{"compound": "CsRb2InCl6", "space_group": "R3", "method": "PET-OMat-S (machine-learned potential)", "c44 [GPa]": 6.23, "Poisson's ratio (Hill)": 0.324, "polycrystalline longitudinal sound velocity [km/s]": 2.703, "transverse acoustic velocity vT in polycrystalline form [km/s]": 1.380, "Debye temperature from elastic constants [K]": 137.1}
{"compound": "Hf2InN", "space_group": "P63/mmc", "method": "optB88-vdW", "DOS near EF (about ±0.2 eV) [states/eV per atom]": 0.356}
{"compound": "Au2Br4CsRb5", "space_group": "C2/m", "system": "(001)-plane biaxial strain: -1%", "method": "DFT-r2SCAN", "remark": "without LO-TO splitting", "highest optical phonon frequency at Γ [cm⁻¹]": 92}
{"compound": "NiRuSr", "space_group": "Imma", "method": "DFT-PBEsol", "DOS near EF (about ±0.2 eV) [states/eV per atom]": 1.024, "Voigt–Reuss–Hill shear modulus [GPa]": 45.77, "isotropic Young's modulus in the Voigt–Reuss–Hill (VRH) scheme [GPa]": 120.7, "Poisson's ratio (Hill)": 0.319, "polycrystalline longitudinal sound velocity [km/s]": 4.673, "transverse acoustic velocity vT in polycrystalline form [km/s]": 2.412}
{"compound": "Ge2O3S", "space_group": "P2_1", "method": "DFT-HSE06", "transverse acoustic velocity vT in polycrystalline form [km/s]": 2.587, "Debye temperature from elastic constants [K]": 322.4}
{"compound": "Rh2RuTa", "space_group": "P4/mmm", "method": "rSCAN", "remark": "doubtful: it includes the strain energy of another functional's geometry", "formation energy from the elements [eV atom⁻¹]": -0.5}
{"compound": "Rb2SSb2Te3", "space_group": "P1", "method": "DFT (LDA)", "average volume per atom [Å³ per atom]": 36}
{"compound": "ScV3O6", "space_group": "R3", "method": "DFT-PBEsol", "average volume per atom [Å³ per atom]": 10}
{"compound": "Cs2BiSbN2", "space_group": "Cm", "method": "DFT-PBEsol", "DOS near EF (about ±0.4 eV) [states/eV per atom]": 0.588, "highest phonon frequency at q = 0 for the cell used in the calculation [cm⁻¹]": 1986, "mixing energy relative to CsBiN and CsSbN in the C2/m structure [meV/atom]": -1.352}
{"compound": "Cu2NiW", "space_group": "P4mm", "method": "HISS", "average volume per atom [Å³ per atom]": 12}
{"compound": "Bi2O5Si", "space_group": "Cmc2_1", "system": "(100)-plane biaxial strain: -0.5%", "method": "DFT-PBEsol", "remark": "without LO-TO splitting", "highest optical phonon frequency at Γ [cm⁻¹]": 1008}
{"compound": "Hg4S3Se", "space_group": "Cm", "method": "r2SCAN+rVV10", "average volume per atom [Å³ per atom]": 26}
{"compound": "PdGa", "space_group": "P213", "method": "rSCAN", "calculated VBM–CBM gap [eV]": 0.0}
{"compound": "CdO3Zn2", "space_group": "Immm", "method": "SCAN+rVV10", "average volume per atom [Å³ per atom]": 11}
{"compound": "anti-Ruddlesden–Popper As2Ca4O", "space_group": "I4/mmm", "method": "HSEsol", "calculated VBM–CBM gap [eV]": 1.9}
{"compound": "TlLiZn3O4", "space_group": "Cm", "method": "DFT-r2SCAN", "avg. 1NN shell distance (Zn site) [angstrom]": 2.045}
{"compound": "In3AsS2Se4", "space_group": "Cm", "system": "on the lattice of Sb3AsS2Se4", "method": "MACE-MPA-0+D3(BJ) (machine-learned potential)", "lowest zone-centre optic mode frequency (negative when imaginary) [cm⁻¹]": -31.03}
{"compound": "F6IrRb", "space_group": "R-3m", "method": "Hartree-Fock", "average volume per atom [Å³ per atom]": 19}
{"compound": "BaCa2O6Sr3", "space_group": "C2/m", "method": "SevenNet-l3i5+D3(BJ) (machine-learned potential)", "K0 [GPa]": 87}
{"compound": "CrFe2Pd2", "space_group": "I4/mmm", "method": "PET-OMat-S (machine-learned potential)", "Voigt–Reuss–Hill shear modulus [GPa]": 65.57, "isotropic Young's modulus in the Voigt–Reuss–Hill (VRH) scheme [GPa]": 175.1, "c11 [GPa]": 288.0, "c12 [GPa]": 88.47, "c13 [GPa]": 151.6, "c33 [GPa]": 235.5}
{"compound": "NbW2", "space_group": "Cmcm", "system": "(100)-plane biaxial strain: +1.2%", "method": "DFT-r2SCAN", "lowest zone-centre optic mode frequency (negative when imaginary) [cm⁻¹]": 122.3}
{"compound": "Pt2CuIn", "space_group": "Fm-3m", "method": "DFT-HSE06", "DOS near EF (about ±0.2 eV) [states/eV per atom]": 0.368, "mean carrier speed at the Fermi energy [10⁵ m/s]": 8.805}
{"compound": "Hf3N6Ti2Zr", "space_group": "P-6m2", "method": "MACE-MPA-0 (machine-learned potential)", "average volume per atom [Å³ per atom]": 11}
{"compound": "GeO4Si", "space_group": "Cmmm", "method": "SevenNet-0 (machine-learned potential)", "average volume per atom [Å³ per atom]": 9}